DFT results

rev-vdW-DF2 predicts that the band of the symmetric Mo-Cl stretch of Cl bonded to Mo (one mode per cell) at the reacting site before the step O-MoCl4* + H2O → O-MoCl3(OH)* + HCl (earlier: MoCl5 binds at O-H and loses Cl as HCl) on α-cristobalite SiO2(101) with 4.9 single silanols per nm² (1.6 nm² cell) (remark: such values missed their lab check in r2SCAN+rVV10; less sure, as it couples to atoms that were held) has a harmonic wavenumber of 391 cm-1.

LAK on r2SCAN geometries predicts that an O atom (bonded to 1 Ga and 2 Zn; 2.62 Å from the defect) at interstitial H (charge +1; as a hydroxyl; nearest metals Zn at 2.5 Å, Zn at 2.5 Å, Zn at 2.5 Å, In at 2.6 Å and Zn at 3.1 Å) in amorphous In-Ga-Zn oxide (In:Ga:Zn = 1:3:6) (remark: such values missed their lab check; a learned potential made the glass) has a quadrupole coupling C_Q of ¹⁷O of 4.56 MHz.

scalar-relativistic PBE0 gives an isolated pair of neutral Na and Xe atoms (lowest electronic state found, classical scattering by the repulsive part of the potential, by centre-of-mass energy) (remark: not checked against measurements) a momentum-transfer cross section (at 100 eV) of 3.91 Å², a momentum-transfer cross section (at 300 eV) of 2.26 Å² and a momentum-transfer cross section (at 1000 eV) of 1.13 Å².

DD-RSH-CAM predicts that Ru on Ca's site in CaF2 [Fm-3m] (remark: this charge state isn't settled) has a distance from the Ru atom to its nearest neighbour, F (charge +1) of 2.02 Å, a displacement of the Ru atom from the lattice site (charge +1) of 0.00 Å, a distance from the Ru atom to its nearest neighbour, F (charge 0) of 2.35 Å, a displacement of the Ru atom from the lattice site (charge 0) of 0.00 Å, a distance from the Ru atom to its nearest neighbour, F (charge -1) of 2.09 Å and a displacement of the Ru atom from the lattice site (charge -1) of 1.33 Å.

r2SCAN molecular dynamics predicts that one impact of a neutral 5 eV H atom on fluorinated monoclinic HfO2(-111), with 18.3 F per nm² (incident along the normal, aimed at a point 0.1 Å from the highest Hf atom, on a line that passes 0.54 Å from F 1.8 Å above the top and 0.10 Å from Hf at the top, slab at 0 K, depths below the host's highest atom, negative above it) (remark: the total energy wasn't well conserved; one trajectory, not a mean) has a gain in potential energy (at 11.8 fs) of 0.71 eV, a gain in potential energy (at 14 fs) of 0.46 eV, a gain in potential energy (at 21 fs) of 0.51 eV, a gain in potential energy (at 27.9 fs) of 1.43 eV, a gain in potential energy (at 34.8 fs) of 0.39 eV and a gain in potential energy (at 41.4 fs) of 0.27 eV.

DD-PBE0 on r2SCAN geometries gives Li interstitial in a-ZrSiO4 (charge q = +1, E_F − E_VBM = E_g/2, mean of the per-cell minimum-energy sites) (remark: not checked against measurements; a learned potential made the glass) a solution energy (against a free Li atom) of -4.67 eV.

ωB97M-V/C-PCM//B3LYP-D4 with no outer waters and a literature proton hydration energy predicts that the ionization equilibrium [Au(NH3)(H2O)]⁺ ⇌ H⁺ + [Au(NH3)(OH)] in aqueous media (remark: the same calculation in ωB97M-V/SMD missed its lab check) has a pKa at 25 °C of 2.4.

PBEsol + Boltzmann transport with electron-phonon scattering gives ScCu2 [I4/mmm] (remark: the same calculation in r2SCAN missed its lab check on Hall coefficients for a constant mean free path) an ordinary weak-field Hall coefficient at 295 K (negative if electron-like) (field along a) of -2.12 ×10⁻¹⁰ m³/C, an ordinary weak-field Hall coefficient at 295 K (negative if electron-like) (field along c) of 1.50 ×10⁻¹⁰ m³/C, an ordinary weak-field Hall coefficient at 295 K (negative if electron-like) (averaged over directions) of -0.908 ×10⁻¹⁰ m³/C and a phonon-limited Hall mobility at 295 K (from the means over directions) of 7.7 cm²/(V s).

B3LYP-D4/C-PCM gives the first TS of the aqueous Al(OH)2(H2O)-OAl(OH)2(H2O) + H3PO4 reaction (Al-O bond breaking, cluster model of Al2O3) (3 further explicit waters, etchant at 1 mol/L, a path on which the metal first binds the new group; at this point: Al-O forms) a Al-O distance (bond to the leaving group) of 1.789 Å, a magnitude of the imaginary frequency of 82 cm-1, a Al-O distance (forming bond) of 2.827 Å and an angle between the forming bond and the bond to the leaving group of 79 degrees.

CCSD(T)//ωB97X-D3(BJ) predicts that the gas-phase oxidative addition CuCl + SiH2Cl2 → Cu(SiH2Cl)Cl2 (remark: the same calculation in ωB97M-V missed its lab check on activation energies; its basis overbinds saddles with such heavy atoms, so the barrier is probably too low) has an activation enthalpy at 298 K (from separated reactants, triplet path) of 248.7 kJ/mol.

transition-state theory on optB88-vdW//r2SCAN+rVV10 predicts that tetrakis(ethylmethylamido)hafnium adsorbed on a full inhibitor layer of butanethiol (bound by BuSH → C4H9S* + ½ H2; 6.1 per nm²), less one molecule per cell, on bare Cu(111) surface (10 Pa gas pressure, 1.48 nm² cell) (remark: not checked against measurements; with estimated vibrations) has a log10 of the equilibrium fractional coverage by the intact molecule, ignoring reactions (250 °C) of -8.5.

r2SCAN gives a V(Si) center in trinickel silicide [Pm-3m] (remark: not checked against measurements; uses lower magnetic states in which it wasn't relaxed) a migration volume of 3.3 Å³, a Vineyard attempt frequency of 130 THz and a magnitude of the saddle's imaginary frequency of 3.8 THz.

detailed balance with unit sticking on r2SCAN+rVV10//rev-vdW-DF2 predicts that the SiHCl3 adsorbate on Mo(321) (remark: the same calculation in rev-vdW-DF2 missed its lab check on binding energies; some starts fell apart, so it may be short-lived) has a log10 of the desorption rate constant in s⁻¹ (200 °C) of 5.9, a log10 of the desorption rate constant in s⁻¹ (300 °C) of 7.6 and a log10 of the desorption rate constant in s⁻¹ (400 °C) of 8.7.

scalar-relativistic ωB97M-V predicts that an isolated pair of neutral B and Ti atoms (lowest electronic state found, classical scattering by the repulsive part of the potential, by centre-of-mass energy) (remark: not checked against measurements) has a momentum-transfer cross section (at 100 eV) of 1.84 Å², a momentum-transfer cross section (at 300 eV) of 1.02 Å², a momentum-transfer cross section (at 1000 eV) of 0.419 Å² and a momentum-transfer cross section (at 3000 eV) of 0.163 Å².

rev-vdW-DF2 gives Cu on Hf's site in free-standing monolayer 1T-HfS2 (remark: not checked against measurements) a formation energy when neutral (from fcc Cu and hcp Hf) of 6.51 eV.

r2SCAN+rVV10 predicts that single Ga atom on freestanding pristine monolayer 1T-PtSe2 (remark: this method missed its lab check; may not be converged) has a binding energy (at its deepest site, against the free atom, positive if bound) of 2.79 eV, an energy relative to the free atom (at the transition state for passing through) of -0.30 eV, an energy relative to bulk Ga (at its deepest site) of 0.24 eV and an energy relative to bulk Ga (at the transition state for passing through) of 2.73 eV.

r2SCAN gives the Σ67 (337)[1-10] symmetric tilt grain boundary in rock-salt TiN (remark: not checked against measurements) a work of separation of 2.86 J/m².

r2SCAN predicts that an O atom (neighbours In at 2.10 Å (which has 5 O), In at 2.17 Å (5 O), In at 2.27 Å (5 O), In at 2.39 Å (6 O); 2.72 Å from the defect) at an O vacancy (charge 0; the missing O was bonded to 4 In; nearest metals In at 2.0 Å, In at 2.0 Å, In at 2.4 Å, In at 2.7 Å and In at 4.0 Å) in In2O3 with an amorphous structure (remark: not checked against measurements; a learned potential made the glass; it may ionize in a larger cell; with the core hole its sign may differ) has an initial-state O 1s binding-energy shift (relative to its element's mean in the defect-free film) of 0.55 eV and an initial-state O 1s binding-energy shift (relative to the same atom without the defect) of 0.27 eV.

HSE06 gives N on C's site next to a vacancy of C in C [Fd-3m] (in its lowest form at each charge) a transition level above the valence band top at a hydrostatic volume change of -1.5% (+1/0) of 0.886 eV, a transition level above the valence band top at a hydrostatic volume change of +1.5% (+1/0) of 0.844 eV, a transition level above the valence band top at -2% biaxial strain in the (001) plane in the most favourable orientation (+1/0) of 0.711 eV, a transition level above the valence band top at +2% biaxial strain in the (001) plane in the most favourable orientation (+1/0) of 0.501 eV, a transition level above the valence band top at -1% strain under uniaxial stress along [110] in the most favourable orientation (+1/0) of 0.826 eV and a transition level above the valence band top at +1% strain under uniaxial stress along [110] in the most favourable orientation (+1/0) of 0.817 eV.

transition-state theory on PBE0-D3(BJ) predicts that the gas-phase reaction Ca(OiPr)2 → Ca(OH)(OiPr) + propene (remark: not checked against measurements) has a log10 of the high-pressure rate constant in s⁻¹ (200 °C) of -15.8, a log10 of the high-pressure rate constant in s⁻¹ (300 °C) of -10.7 and a log10 of the high-pressure rate constant in s⁻¹ (400 °C) of -7.1.

LAK on r2SCAN geometries gives a Zn atom (bonded to 4 O; 3.43 Å from the defect) at an O vacancy holding one H (charge +1; as H on metal; the missing O was bonded to 1 Ga and 3 Zn; nearest metals Ga at 1.9 Å, Zn at 2.1 Å, Zn at 2.7 Å, Zn at 3.3 Å and Zn at 3.4 Å) in InGaZnO4 (amorphous, low density, 5.53 g/cm³) (remark: such values missed their lab check; a learned potential made the glass; the sign means little, as η is near 1) a quadrupole coupling C_Q of ⁶⁷Zn of -25.3 MHz.

CCSD(T) with measured sublimation enthalpies and rev-vdW-DF2's formation energy of the solid gives the reaction MoOCl4(g) + 4 SiHCl3(g) + 3 H2(g) → MoSi2(s) + SiCl4(g) + SiCl3OH(g) + 9 HCl(g) a reaction enthalpy at 298 K of 0.18 eV.

rev-vdW-DF2 gives the dissociation of adsorbed CH3CH(CH3)OH into adsorbed CH3CH(CH2)OH and H on Ru(0001) at an EtCp precoverage of 1.9 nm⁻² (cell cross-section 1.59 nm^2) (remark: this method missed its lab check on clean surfaces' barriers; any barrier to entering the layer is left out) an energy of the transition state relative to the gas-phase reactant of 0.11 eV.

ωB97M-V/C-PCM//B3LYP-D4 predicts that Si-N bond breaking by F⁻(aq) in SiCN modeled as a Si(OH)3-NHSi(CH3)3 cluster (1 M etchant, 3 more waters treated explicitly, associative channel, distinct from the lowest-lying path found) (remark: this method missed its lab check; ωB97M-V's Si-N barriers are far below those from measured etch rates) has a Gibbs energy barrier at 25 °C (largest rise from the reactants or any minimum reached first) of 84.9 kJ/mol.